First-principles data

We ran DFT (PBE) on TaNbC2 (P-6m2) (under +1.5% of biaxial strain in the (0001) plane) and found that its density of states within about 0.4 eV of the Fermi level is 0.775 states/eV per atom.

We ran DFT (PBEsol) on Al at the Co position in Co3PdGeSi3 (R3) (16.7% Al substitution) (remark: doubtful: the average over energy may be far from the value at the Fermi level itself, and can even change the other way) and found that its density of states within about 0.4 eV of the Fermi level is 0.429 states/eV per atom.

We ran optB88-vdW on N at the C position in α-Ti3C2Si (25% N substitution) and found that its density of states within about 0.4 eV of the Fermi level is 0.360 states/eV per atom.

When a neutral Sn-site vacancy (next to 3 S and 3 Te) in ordered SnS1.5Te0.5 (P3m1) (24-atom host supercell) is calculated with PBE+D3(BJ), the density of states within about 0.4 eV of the Fermi level is 0.175 states/eV per atom.

When In3Al3N4As2 (P3m1) is calculated with r2SCAN meta-GGA, the density of states within about 0.4 eV of the Fermi level is 0.056 states/eV per atom.

We ran r2SCAN meta-GGA on Ge2Si5C5 (Cm) and found that its density of states within about 0.4 eV of the Fermi level is 0.122 states/eV per atom.

When a neutral N-site vacancy in Nb2CN (R-3m) (28-atom host supercell) is calculated with DFT (PBEsol), the density of states within about 0.4 eV of the Fermi level is 0.344 states/eV per atom.

When Ta at the Ti position in TiNbGe2 (Cmmm) (25% Ta substitution) is calculated with r2SCAN meta-GGA, the density of states within about 0.4 eV of the Fermi level is 0.478 states/eV per atom.

When ordered Zr1.5Ti0.5N (Amm2) is calculated with r2SCAN meta-GGA, the density of states within about 0.4 eV of the Fermi level is 0.480 states/eV per atom.

When B2 CoAl is calculated with DFT (PBE), the density of states within about 0.4 eV of the Fermi level is 0.447 states/eV per atom.

When Si2CGe (Pm) is calculated with GFN1-xTB (tight binding), the density of states within about 0.4 eV of the Fermi level is 0.112 states/eV per atom.

We ran r²SCAN+rVV10 on Hf3ZrC4 (Pmmm) and found that its density of states within about 0.4 eV of the Fermi level is 0.126 states/eV per atom.

When Mo6SbS8 (R-3) is calculated with DFT (PBEsol), the density of states within about 0.4 eV of the Fermi level is 0.388 states/eV per atom.

We ran r2SCAN meta-GGA on Ni2B (I4/mcm) and found that its density of states within about 0.4 eV of the Fermi level is 0.617 states/eV per atom.

We ran optB88-vdW on a neutral Te-site vacancy in NiTeSe (P3m1) (27-atom host supercell) and found that its density of states within about 0.4 eV of the Fermi level is 0.551 states/eV per atom.

When MoGe2 (Pnma) is calculated with DFT (PBE), the density of states within about 0.4 eV of the Fermi level is 0.137 states/eV per atom.

We ran DFT (PBEsol) on a neutral Ti vacancy in B2 TiOs (Pm-3m) (32-atom cell) and found that its density of states within about 0.4 eV of the Fermi level is 0.385 states/eV per atom.

When MoSi3C4 (P3m1) is calculated with RPBE, the density of states within about 0.4 eV of the Fermi level is 0.237 states/eV per atom.

We ran DFT (PBE) on Pt3Ni5Si8 (Pm) and found that its density of states within about 0.4 eV of the Fermi level is 0.307 states/eV per atom.

We ran DFT (PBE) on P at the N position in TiTaCN (R3m) (25% P substitution) and found that its density of states within about 0.4 eV of the Fermi level is 0.332 states/eV per atom.

We ran DFT-LDA on neutral antisite Ga on the Te sublattice in ordered In0.5Ga0.5Te (R-3m) (28-atom host supercell) and found that its density of states within about 0.4 eV of the Fermi level is 0.364 states/eV per atom.

We ran DFT (PBEsol) on neutral antisite Nb on the Zr sublattice (site 2 of 2) in Zr3NbC4 (R-3m) (32-atom host supercell) and found that its density of states within about 0.4 eV of the Fermi level is 0.262 states/eV per atom.

When a neutral S-site vacancy (site 1 of 3) in Ta2PdS6 (C2/m) (27-atom host supercell) is calculated with rev-vdW-DF2, the density of states within about 0.4 eV of the Fermi level is 0.252 states/eV per atom.

We ran DFT (PBE) on N at the O position (next to 1 Ru) in KLaRuO4 (I4mm) (25% N doping, +3% biaxial strain in the (001) plane) and found that its density of states within about 0.4 eV of the Fermi level is 0.816 states/eV per atom.